Calculated properties

Crystal & Space group & Method & Remark & Result \\
\hline
BaV$_3$O$_8$ & P-1, no. 2 & r²SCAN+U & - & effective density of valence states at 300 K 7.7e+20 per cm³; distance to the next valence band of its spin 1.20 eV; distance to the valence top of the other spin 1.28 eV \\
Li$_5$Fe$_5$Si$_7$O$_{24}$ & P1, no. 1 & r²SCAN+U & - & energy of formation -2.49 eV/atom \\
Sr2RuTaO6 & Fm-3m & r²SCAN & - & unscreened plasma energy of free electrons 2.21 eV; lowest plasmon 0.97 eV; width of clear window above plasmon 1.64 eV; sunlight absorbed by an opaque piece 78 %; daylight through a 10 nm film 90 %; mean interband ε2 from 800 to 2500 nm 0.11 \\
Tl$_6$I$_3$ClF$_2$ & C2/m, no. 12 & r²SCAN+rVV10 & - & volume 31.6 Å³/atom \\
KDy(CO$_3$)$_2$ & C2/c, no. 15 & r²SCAN shifted to the HSE06 gap & 4f levels left out & onset of direct absorption at 1 per μm 7.06 eV; theoretical onset above band gap 0.82 eV; onset of direct absorption at 10 per μm 7.69 eV; direct absorption at 589 nm 0.00 per μm; efficiency of an ideal solar cell 0.5 μm thick by direct absorption 0.0 % \\
Cs$_2$NaPbP$_2$ & Ibam, no. 72 & HSE06 & - & theoretical band gap with spin-orbit coupling 0.00 eV \\
BaSrIr2 & Amm2 & r²SCAN & - & permittivity at 633 nm (ε1) 8.5; permittivity at 633 nm (ε2) 13 \\
C4H7N8NaO3 & P-1 & r²SCAN+rVV10 & - & electron mass (at 17° from b) 1.4 m_e; electron mass (at 21° from the normal to the bc plane) 15 m_e \\
Ca$_2$Ag$_3$Zn$_4$In & P-4m2, no. 115 & r²SCAN & - & reflectance (450 nm) 70 %; reflectance (550 nm) 81 %; reflectance (633 nm) 84 %; reflectance (650 nm) 84 % \\
BaMn2(PO4)2 & I41/acd & r²SCAN+U & - & electron density of states mass 0.69 m_e; effective density of conduction states at 300 K 1.5e+19 per cm³; distance to the next conduction band of its spin 0.30 eV; hole mass 3.8 m_e; hole density of states mass 3.7 m_e; effective density of valence states at 300 K 1.8e+20 per cm³ \\
CoNiRh & Imm2, no. 44 & r²SCAN & - & energy of formation 0.02 eV/atom \\
RbH$_5$ & C2/m, no. 12 & r²SCAN & - & r2SCAN gap without the coupling 2.71 eV \\
Ta$_3$WRu$_2$ & Imma, no. 74 & r²SCAN & - & mean Bader charge (Ta) 1.07 e; mean Bader charge (W) -0.76 e; mean Bader charge (Ru) -1.22 e \\
BaRhOF4 & Pbcm & r²SCAN & - & plasma frequency 0.57 eV; rms Fermi velocity 1.29 ×10⁵ m/s; resistivity times mean free path 218 ×10⁻¹⁶ Ω m²; lowest plasma frequency 0.07 eV; highest plasma frequency 0.96 eV; resistivity times mean free path along best axis 80.9 ×10⁻¹⁶ Ω m² \\
BaIn(AsO$_4$)$_2$ & C2/m, no. 12 & r²SCAN & - & resistivity times mean free path along worst axis 374 ×10⁻¹⁶ Ω m²; spin polarisation of current -100 % \\
Ba$_2$PtGa$_3$ & Fmmm, no. 69 & r²SCAN & - & wavelength (dip in reflectance) 410 nm; reflectance (dip in reflectance) 30 % \\